Computed values

Compound & System & Method & Remark & Result \\
\hline
a-InGaZnO$_{4}$ obtained at a quenching rate of 3 K ps⁻¹ & In atom (bonded to 5 O; 3.11 Å from the defect) at interstitial H (charge -1; as H on metal; nearest metals Zn at 1.6 Å, Zn at 1.8 Å, Ga at 2.8 Å, Ga at 3.0 Å and In at 3.1 Å) & HSE06 on r2SCAN geometries & such values missed their lab check, which had only other elements; a learned potential made the glass; usually not the lowest form at this charge; the sign means little, as η is near 1 & quadrupole coupling C_Q of ¹¹⁵In -234 MHz \\
surface step CCHCH$_{2}$O* + O* → CCHCHO* + OH* on the (0001) face of cobalt & - & RPBE//rev-vdW-DF2 & not checked against measurements & reaction energy (each species adsorbed separately) -0.08 eV \\
CH$_{2}$C(N)CO on Cu(111) & - & rev-vdW-DF2 & - & shortest bond from adsorbate N to surface Cu 1.92 Å; shortest bond from adsorbate C to surface Cu 2.03 Å; C-H bond length within the adsorbate 1.09 Å; longest C-C bond length within the adsorbate 1.56 Å; C-N bond length within the adsorbate 1.37 Å; C-O bond length within the adsorbate 1.20 Å \\
gas-phase reaction Ru(CH2CHCH2)2(cod) → Ru(cod) + CH2CHCH2CH2CHCH2 & cod: 1,5-cyclooctadiene & rev-vdW-DF2//PBE0-D3(BJ) & not checked against measurements & reaction enthalpy at 298 K 285.2 kJ/mol \\
RP-phase Sr$_{2}$TiO$_{4}$ & (001)-oriented film under +1% biaxial strain, space group I4/mmm, axes of the ideal Ruddlesden-Popper cell with a ≤ b & PBEsol on r2SCAN+rVV10 geometries & not checked against measurements & mean Born effective charge of O along a -2.91 e; mean Born effective charge of O along b -2.91 e; mean Born effective charge of O along c -2.67 e \\
wurtzite zinc monoxide & interstitial He (He$_{\mathrm{i}}$) diffusion, path: the lowest for long-range travel along one line, charge 0 & DFT-HSE06 & not checked against measurements & migration barrier 0.91 eV; migration volume (positive if pressure raises the barrier) 1.8 Å³; slope of the migration barrier with tensile biaxial strain in the (001) plane -70 meV/%; slope of the migration barrier with tensile strain under uniaxial stress along [100] -20 meV/% \\
unsupported (100) nanosheet comprising 6 cationic layers of m-ZrO$_{2}$ (P21/c) & 1 NH$_{3}$ adsorbed on each surface per 28 Å² cell & one-shot HSE06 on r2SCAN+rVV10 orbitals and geometries & not checked against measurements; sensitive to the arrangement of H; the k-mesh can miss a band edge & electron affinity (from the bulk band edge, mean of both faces) 1.25 eV \\
gas-phase reaction Rh(OAc)3 + H2 → RhH(OAc)2 + AcOH & - & r2SCAN-D4//PBE0-D3(BJ) & not checked against measurements & reaction enthalpy at 298 K 39.2 kJ/mol \\
rock-salt magnesium monoxide & S$_{\mathrm{O}}$ defect, atoms exchanged with reservoirs of the pure elements & DFT-HSE06 & not checked against measurements & formation energy with Fermi level in mid gap 5.24 eV; most stable charge with Fermi level in mid gap 0.00 e; formation energy with Fermi level at valence band top (charge +3) 4.60 eV; formation energy with Fermi level at valence band top (charge +1) 4.61 eV; formation energy with Fermi level at valence band top (charge 0) 5.24 eV \\
Te-substituted Pca2₁ HfO$_{2}$, 12.5% of cation sites & no applied stress, random alloy modelled by one Hf$_{28}$Te$_{4}$O$_{64}$ SQS, single-domain, axis convention: 1 the longest axis, 3 parallel to P on the fluorite-referenced branch & r2SCAN+rVV10 & not checked against measurements; functionals disagree widely & piezoelectric constant d33 -0.6 pm/V; piezoelectric constant d33,f of a clamped film (along c) -2.12 pm/V \\
a-Al$_{2}$O$_{3}$ with a surface OH coverage of 7.2 per nm² & tetrakis(dimethylamido)zirconium adsorbed, surface cell area 1.11 nm² & r2SCAN+rVV10 & crowded by its periodic images; includes a surface proton's move; one patch of a glass that a learned potential made; the slab has a lower form & change in the cell's dipole moment on adsorption (positive if its positive end points outward) 0.12 e Å; zero-point correction to the adsorption energy 0.21 eV; harmonic entropy of adsorption (250 °C, 1 bar) -305 J/(mol K) \\
bcc Mo(001) / fcc Rh(001) junction & layers listed bottom to top, 10:13 commensurate supercell, up to 1.4% strain, close-packed directions misaligned by 15° between successive crystals & RPBE & the same calculation in r2SCAN missed its lab check; an idealized interface & work of adhesion (between the lower Mo and the upper Rh) 4.04 J/m² \\
SiI3CH3 adsorbed on Si-terminated ZrSi2(021) (axes c < a < b) & - & detailed balance with unit sticking on r2SCAN+rVV10//rev-vdW-DF2 & the same calculation in rev-vdW-DF2 missed its lab check on binding energies & log10 of the desorption rate constant in s⁻¹ (200 °C) 10.0; log10 of the desorption rate constant in s⁻¹ (300 °C) 11.2; log10 of the desorption rate constant in s⁻¹ (400 °C) 12.0 \\
gaseous Ta(NMe2)3⁻ & doublet, anion of: tris(dimethylamido)tantalum & r2SCAN-D4//ωB97X-D3(BJ) & the ion is at best metastable & electronic energy of the quartet relative to the doublet 0.31 eV \\
B–Ir pair (neutral atoms, isolated) & state: lowest found, energy reference: free atoms & scalar-relativistic LDA & not checked against measurements; lacks spin-orbit coupling, which matters here & interaction energy (1.3 Å apart) -0.264 eV; interaction energy (1.4 Å apart) -3.855 eV; interaction energy (1.5 Å apart) -5.815 eV \\
an O vacancy with added F near the interface of amorphous HfO2 on amorphous InGa3Zn2O8 & 6.3 Å into the amorphous InGa3Zn2O8 from interface 1 & DFT-HSE06 & one site in one model; includes a wider rearrangement of the stack; not checked against measurements & binding energy (positive if bound) relative to interstitial F 5.4 Å into the amorphous InGa3Zn2O8 (Fermi level at the CBM of amorphous InGa3Zn2O8) 1.65 eV \\